First-principles data

Compound; Functional; Remark; Result
Si46N28B15C11 glass (mass density 2.865 g cm⁻³); r2SCAN+rVV10; "a learned potential made the glass; this method failed its lab check; its conductivities tend to be low"; κ_AF(600 K) 1.38 W/mK
Si0.79B0.13Mg0.08O0.59N0.85 glass; r2SCAN with HSE06's shift; a learned potential made the glass; index of refraction at 633 nm 1.809
Ti58Ni42 glass (at.%); r2SCAN meta-GGA; a learned potential made the glass; "density ρ 6.160 g cm⁻³; average number of nearest neighbors per atom 12.457; average nearest-neighbor bond length 2.727 Å; energy of formation from the elements -0.247 eV/atom"
amorphous Ge34As26Se31Te9; r2SCAN+rVV10; a learned potential made the glass; "clamped-ion relative permittivity 13.3; static dielectric constant (electronic + ionic) 21.1"